Simulation summary

crystalline InGaZnO4 (R3m) containing 4.9×10²⁰ cm⁻³ of substitutional Zr on 4% of the Ga positions, crystal with Ga and Zn in separate layers, periodic array of neutral dopants, at the undoped r2SCAN lattice, no spin-orbit coupling by TASK on r2SCAN geometries (remark: not checked against measurements) => mean energy of the lowest Zr d level in the conduction band (above the valence band edge) 5.25 eV, bottom of the lowest Zr d level in the conduction band (above the valence band edge) 5.17 eV, top of the lowest Zr d level in the conduction band (above the valence band edge) 5.37 eV, filling of the lowest Zr d level in the conduction band 0.0 %, share on Zr of the lowest Zr d level in the conduction band 57 %